Computed values

We ran transition-state theory on RPBE//r²SCAN+rVV10 on the reaction SiH3Cl(g) → SiH3* + Cl* (dissociative adsorption) at the two atoms of the upper terrace's last dimer (bare Si and bare Si) on otherwise H-terminated Si(001)-(2×1) with rebonded SB steps (4.73 nm² cell) (remark: r2SCAN+rVV10 missed its lab check on barriers) and found that its log10 of the rate of crossing the barrier in s⁻¹ (from the gas at 1 Torr, per free site, 400 °C) is -0.6, its log10 of the rate of crossing the barrier in s⁻¹ (from the gas at 1 Torr, per free site, 600 °C) is 0.1, its log10 of the rate of crossing the barrier in s⁻¹ (from the gas at 1 Torr, per free site, 800 °C) is 0.5 and its log10 of the rate of crossing the barrier in s⁻¹ (from the gas at 1 Torr, per free site, 1000 °C) is 0.8.
When the reaction C2H4(g) → C2H4* (addition to dangling bonds; one C atom bonds to each site) at the two atoms of one dimer (bare Ge and bare Ge) on otherwise Cl-terminated Si(001)-(2×1) (2.36 nm² cell) is calculated with transition-state theory on RPBE//r²SCAN+rVV10 (remark: r2SCAN+rVV10 missed its lab check on barriers), the log10 of the rate of crossing the barrier in s⁻¹ (from the gas at 1 Torr, per free site, 400 °C) is 0.8, the log10 of the rate of crossing the barrier in s⁻¹ (from the gas at 1 Torr, per free site, 600 °C) is 1.0, the log10 of the rate of crossing the barrier in s⁻¹ (from the gas at 1 Torr, per free site, 800 °C) is 1.2 and the log10 of the rate of crossing the barrier in s⁻¹ (from the gas at 1 Torr, per free site, 1000 °C) is 1.3.
When the reaction O-SiMe2(NMe2)* + O3 → O-SiMe2(NMeCH2-OOOH)* (oxidant's insertion; following O-H* + SiMe2(NMe2)2 → O-SiMe2(NMe2)* + HNMe2; the grafted Si is bonded to one O of the surface) on low-cristobalite SiO<sub>2</sub>(101) with 4.9 single silanol groups per square nanometre (1.63 nm² cell) is calculated with transition-state theory on HSE06-D3(BJ)//r²SCAN+rVV10 (remark: not checked against measurements; a lower path may exist; one determinant describes ozone poorly), the log10 of the rate of crossing the barrier in s⁻¹ (from the gas at 1 Torr, per free site, 100 °C) is 2.2, the log10 of the rate of crossing the barrier in s⁻¹ (from the gas at 1 Torr, per free site, 200 °C) is 2.1, the log10 of the rate of crossing the barrier in s⁻¹ (from the gas at 1 Torr, per free site, 300 °C) is 2.0 and the log10 of the rate of crossing the barrier in s⁻¹ (from the gas at 1 Torr, per free site, 400 °C) is 2.0.
We ran transition-state theory on HSE06-D3(BJ)//r²SCAN+rVV10 on the reaction SiHCl3(g) → SiHCl2* + Cl* (dissociative adsorption) at the two atoms of one dimer (bare Ge and bare Ge) on otherwise Cl-terminated Ge(001)-(2×1) (2.56 nm² cell) (remark: r2SCAN+rVV10 missed its lab check on barriers) and found that its log10 of the rate of crossing the barrier in s⁻¹ (from the gas at 1 Torr, per free site, 300 °C) is 1.1, its log10 of the rate of crossing the barrier in s⁻¹ (from the gas at 1 Torr, per free site, 400 °C) is 1.0, its log10 of the rate of crossing the barrier in s⁻¹ (from the gas at 1 Torr, per free site, 500 °C) is 1.0, its log10 of the rate constant of crossing the barrier in s⁻¹ (from the adsorbed state, 300 °C) is 5.8, its log10 of the rate constant of crossing the barrier in s⁻¹ (from the adsorbed state, 400 °C) is 6.7 and its log10 of the rate constant of crossing the barrier in s⁻¹ (from the adsorbed state, 500 °C) is 7.4.
When the ligand transfer F* + HCl → Cl* + HF, which hands Cl to a top Si atom (originally bonded to 3 N and 1 F) on β-Si3N4(0001) with 6.0 F and 6.0 NH per nm² (1.50 nm² cell) is calculated with transition-state theory on ωB97M-V//r²SCAN+rVV10 (remark: r2SCAN+rVV10 missed its lab check on barriers), the log10 of the rate of crossing the barrier in s⁻¹ (from the gas at 1 Torr, per free site, 150 °C) is -21.5, the log10 of the rate of crossing the barrier in s⁻¹ (from the gas at 1 Torr, per free site, 250 °C) is -16.9, the log10 of the rate of crossing the barrier in s⁻¹ (from the gas at 1 Torr, per free site, 350 °C) is -13.8, the log10 of the rate constant of crossing the barrier in s⁻¹ (from the adsorbed state, 150 °C) is -14.9, the log10 of the rate constant of crossing the barrier in s⁻¹ (from the adsorbed state, 250 °C) is -9.8 and the log10 of the rate constant of crossing the barrier in s⁻¹ (from the adsorbed state, 350 °C) is -6.4.